CuGa5Se8 (space group F-43m) | TPSS | density of states within about 0.4 eV of the Fermi level: 0.235 states/eV per atom